DFT results

Q: What does HSE06 hybrid DFT give for ordered K<sub>1.5</sub>Na<sub>0.5</sub>AuAs in Pm?
A: The mean distance from K to its 15 nearest neighbours is 3.671 Å.